Computed values

Task: estimate the PBEsol result for trigonal CuRuF₆ in P3̄1c.
Answer: bulk modulus K 38 GPa